First-principles data

compound	space group	theory	remark	result
KBiS2	R-3m	r2SCAN+rVV10	-	abs(CQ) for Bi 29.0 MHz; highest Bi NQR frequency 4.83 MHz; electric field gradient Vzz at S -0.97 ×10²¹ V/m²; S quadrupolar asymmetry parameter ηQ 0.00; abs(CQ) for S 1.62 MHz; highest S NQR frequency 0.811 MHz
Rb2B10O14(OH)4·H2O	P-1	HSE06 hybrid DFT	-	calculated Eg^dir 7.78 eV; calculated energy gap including spin-orbit interaction 7.72 eV
Ba2 Sn1 Te4	P21/c	r2SCAN+rVV10	-	Ba 5p electron count per atom (filled states) 6.0; centroid of the occupied Ba 5p PDOS (E_VBM = 0) -13.35 eV; Sn 5s electron count per atom (filled states) 1.4; centroid of the occupied Sn 5s PDOS (E_VBM = 0) -7.87 eV; Sn 5p electron count per atom (filled states) 2.3; Te 5s electron count per atom (filled states) 1.8
ZrTi6Bi6	P6/mmm	r2SCAN meta-GGA	-	reflectance at a wavelength of 450 nm 51 %; reflectance at a wavelength of 550 nm 50 %; reflectance at a wavelength of 633 nm 52 %; reflectance at a wavelength of 650 nm 53 %
Bi1 Ga1 O6 Sr2	P21/c	r2SCAN meta-GGA	-	average electron effective mass 0.59 m_e
O4 P1 Sr1 Tl1	P21/m	r2SCAN+rVV10	-	m*e (∥ layers) 0.82 m_e; conduction-band density-of-states effective mass 1.7 m_e; electron effective density of states (Nc) at 300 K 5.5e+19 cm^-3; energy offset of the second conduction band from the first 0.00 eV; effective mass of holes 7.7 m_e; in-plane mh* 6.4 m_e
Al8 Fe3 Mg9 O48 Si12	P1	r2SCAN+U shifted to the HSE06 gap	-	refractive index extrapolated to infinite wavelength 1.71; ε∞ 2.94; RI at 589 nm 1.73; Δn (long-wavelength limit) 0.003; optical anisotropy Δn (589 nm) 0.004; Abbe number Vd 71
Co1 Mg1 Mn3 O8	C2/m	r2SCAN+U	-	fully spin-polarised energy range at the top of the valence band 1.02 eV; opposite-spin CBM relative to the overall CBM 0.69 eV
KYMgS3	P21/m	r2SCAN+rVV10 shifted to the HSE06 gap	-	refractive index n for 589 nm light polarised at 35° to the c axis 2.03; n (λ = 589 nm, E at 50° to a) 2.13; index of refraction along b at a wavelength of 589 nm 2.14
Pd3 Pt1 Sc4	R-3m	r2SCAN meta-GGA	-	Sc 3d electron count per atom (filled states) 1.8; centroid of the occupied Sc 3d PDOS (EF = 0) -2.63 eV; Pd 4d electron count per atom (filled states) 9.3; centroid of the occupied Pd 4d PDOS (EF = 0) -3.68 eV; Pt 5d electron count per atom (filled states) 9.0; centroid of the occupied Pt 5d PDOS (EF = 0) -3.96 eV
Pt1 Sn1	Pnma	r2SCAN meta-GGA	-	plasma frequency 4.74 eV; Fermi-surface rms average of vF 8.72 ×10⁵ m/s; interconnect figure of merit ρλ 19.9 ×10⁻¹⁶ Ω m²; ħω_p,min 4.21 eV; max. plasma freq. 5.08 eV; ρλ product along the best axis 17.8 ×10⁻¹⁶ Ω m²
Mg2Ni2In	C2/c	r2SCAN meta-GGA	-	plasma frequency 3.62 eV; Fermi-surface rms average of vF 4.96 ×10⁵ m/s; interconnect figure of merit ρλ 20.5 ×10⁻¹⁶ Ω m²; ħω_p,min 2.77 eV; max. plasma freq. 4.30 eV; ρλ product along the best axis 15.4 ×10⁻¹⁶ Ω m²
SnGeVO6	P42nm	r2SCAN+U	-	electric field gradient Vzz at Sn 5.91 ×10²¹ V/m²; Sn quadrupolar asymmetry parameter ηQ 0.04; electric field gradient Vzz at Ge 2.56 ×10²¹ V/m²; Ge quadrupolar asymmetry parameter ηQ 0.17; abs(CQ) for Ge 12.1 MHz; highest Ge NQR frequency 2.02 MHz
K2 Mg1 O10 P2 W1	P41212	r2SCAN meta-GGA	-	calculated smallest direct gap including spin–orbit coupling (SOC) 3.68 eV
Cs2 O2 Pd1 Rb1	Pnnm	r2SCAN+rVV10	-	formation energy from the elements -1.01 eV per atom
C3H3F3LiNO3S	P21/c	r2SCAN meta-GGA	-	band gap Eg neglecting spin-orbit coupling (r2SCAN) 6.77 eV
Hf4 Nb1 Ru5	P4/mmm	r2SCAN meta-GGA	-	formation energy from the elements -0.73 eV per atom
C20H19N	P-1	r2SCAN+rVV10 shifted to the HSE06 gap	-	refractive index extrapolated to infinite wavelength 1.83; ε∞ 3.36; RI at 589 nm 1.90; Δn (long-wavelength limit) 0.385; optical anisotropy Δn (589 nm) 0.468; Abbe number Vd 16
Ga1 Pd2 Y1	Pnma	r2SCAN meta-GGA	-	shear modulus G 34.5 GPa; elastic modulus (E) 94.5 GPa; Poisson's ratio ν 0.37; D_calc 8.47 g/cm3; K 117 GPa; AU 0.51
Ge1 Hf1 Se6	C2/m	HSE06 hybrid DFT	-	calculated VBM–CBM gap 0.68 eV
Ge1 S1 Y1	P4/nmm	r2SCAN meta-GGA	-	position of the reflectivity dip 430 nm; reflectance at the local minimum of the reflection spectrum 29 %
Zr6CoSe2	P-62m	r2SCAN meta-GGA	-	spectral width of the hyperbolic regime 0.07 eV; absorptive part ε2 of the interband dielectric function averaged from 800 to 2500 nm 45
chalcopyrite MgGeP2	-	r2SCAN meta-GGA	-	calculated V(∂Eg^dir/∂V) 2.86 eV; K 71.2 GPa
Ag2 Bi1 Sb1 Te4	I-4m2	r2SCAN+rVV10	-	distance between the nearest silver and tellurium atoms 2.99 Å; distance between the nearest bismuth and tellurium atoms 3.05 Å; distance between the nearest antimony and tellurium atoms 3.05 Å
Pt1 S7 Ta2	C2/m	r2SCAN+rVV10	-	Pt 5d PDOS at EF (states/eV/Pt atom) 0.046; Ta 5d PDOS at EF (states/eV/Ta atom) 0.18; S 3p PDOS at EF (states/eV/S atom) 0.052
Al7 Au2 Ba3	R-3m	r2SCAN meta-GGA	-	total DOS at the Fermi energy calculated with SOC 0.46 per eV per atom
PtS2	Pnma	r2SCAN + SOC	-	valence-band spin splitting Δv 0.00 meV; k-linear spin-splitting coefficient of the valence band 0.00 eV Å; conduction-band spin splitting 0.00 meV; conduction band spin splitting parameter αc 0.00 eV Å
Mg2SiO4	Cmc21	r2SCAN shifted to the HSE06 gap	-	direct optical absorption onset E_onset at 1 μm⁻¹ 6.85 eV; calculated absorption onset energy minus bandgap 0.10 eV; direct optical absorption onset E_onset at 10 μm⁻¹ 7.82 eV; α_direct at λ = 589 nm 0.00 per μm; photovoltaic efficiency limit of a 0.5 μm film from direct optical transitions 0.0 %
Ni1 O8 P2 Sn1	P21/m	r2SCAN+U	-	P 3p electron count per atom (filled states) 1.1; centroid of the occupied P 3p PDOS (E_VBM = 0) -5.31 eV; O 2p electron count per atom (filled states) 5.0; centroid of the occupied O 2p PDOS (E_VBM = 0) -3.16 eV
Ca2 Ga1 Pd4 Sn3	P-4m2	r2SCAN meta-GGA	metallic, and in good metals electrons carry most of the heat	ratio of bulk to shear moduli (K/G) 5.61; longitudinal speed of sound 3.78 km/s; transverse speed of sound 1.43 km/s; average acoustic velocity 1.63 km/s; Debye temperature (ΘD) 174 K; κL,min 0.48 W m-1 K-1
Hg1 O2 Pt1	R-3m	r2SCAN meta-GGA	-	average Bader volume of Hg 28.4 Å^3; average Bader volume of Pt 14.0 Å^3; average Bader volume of O 11.6 Å^3
Pu3 Rb3 Se8 Sn1	R-3m	r2SCAN+rVV10	-	distance between the nearest tin and selenium atoms 2.80 Å; distance between the nearest plutonium and selenium atoms 2.91 Å; distance between the nearest rubidium and selenium atoms 3.42 Å